monoclinic Ce2H(NH2)N2 in Pm, no. 6 / r2SCAN+rVV10 / magnetic moment per atom: 0.00 μB/atom
tetragonal PdPb2 in I4/mcm, no. 140 / r2SCAN+rVV10 / magnetic moment per atom: 0.00 μB/atom
hexagonal LaPdAs in P6_3/mmc, no. 194 / PBEsol / magnetic moment per atom: 0.00 μB/atom
Y2O2(CO3) in Cmcm / r2SCAN / magnetic moment per atom: 0.00 μB/atom